First-principles data

## Mg3HgZnTe5 (R3m)
SCAN results
electron effective mass m*: 0.09 m0

## Ca2GeO4 (Ama2)
r²SCAN results
electron effective mass m*: 0.44 m0

## In6S2OSe6 (Imm2)
HLE16 results
electron effective mass m*: 0.34 m0

## MgSnBr6 (P312)
GGA-PBEsol results
electron effective mass m*: 0.17 m0

## Cu3AgTiTe4 (I222), -1.6% isotropic strain within the (001) plane
GLLB-SC results
electron effective mass m*: 0.77 m0

## MgGeAs2 (I-42d), +1.2% biaxial strain in the (100) plane
GLLB-SC results
electron effective mass m*: 0.11 m0

## Pb2HfSnO6 (Fm-3m)
AM05 results
electron effective mass m*: 0.28 m0

## SrPtF6 (Fm-3m)
GLLB-SC results
remark: doubtful
electron effective mass m*: 2.12 m0

## SrHfP2O8 (P-3)
GGA-PBEsol results
electron effective mass m*: 0.65 m0

## Sc4AlSiNO8 (P21/c)
r²SCAN results
remark: doubtful
electron effective mass m*: 6.00 m0

## Fr4NaAg3S4 (C2/m), under 2 GPa pressure
GGA-PBEsol results
electron effective mass m*: 0.38 m0

## Pb2SnTiO6 (Fm-3m), (001) in-plane biaxial strain of +2.25%, no out-of-plane cell relaxation
r²SCAN results
electron effective mass m*: 0.30 m0

## InGaB2N4 (P3m1)
GGA-PBEsol results
electron effective mass m*: 0.29 m0

## K3AlP2 (C2/c)
GGA-PBEsol results
electron effective mass m*: 0.31 m0

## Li6Sr4TaNbN8 (C2)
GGA-PBEsol results
electron effective mass m*: 0.55 m0

## InSeI (P3m1)
optB88-vdW results
remark: doubtful
electron effective mass m*: 0.39 m0

## LaY3Hf4O14 (R-3m)
vdW-DF2 results
electron effective mass m*: 0.68 m0

## SrSbS4 (P-1), -1.5% isotropic strain within the (001) plane
r²SCAN results
electron effective mass m*: 0.59 m0

## Cu2TiTe3 (P21/m)
HSE06+D3(BJ) results
remark: doubtful: the gap is so narrow that the bands may be inverted
electron effective mass m*: 0.44 m0

## AlPb2NbO6 (Amm2)
GGA-PBEsol results
remark: doubtful
electron effective mass m*: 0.87 m0

## Al2B4As3PSb2 (Cm), -3% [010] uniaxial strain
r²SCAN results
electron effective mass m*: 0.30 m0

## SiI3F (Pnma), under 4.5 GPa pressure
r2SCAN+D3(BJ) results
remark: doubtful
electron effective mass m*: 0.73 m0

## Fr2AsOF5 (I4mm), -2.4% strain along the [110] axis, no transverse cell relaxation
GGA-PBEsol results
electron effective mass m*: 0.75 m0

## RuIn3 (P4_2/mnm)
r²SCAN results
electron effective mass m*: 0.75 m0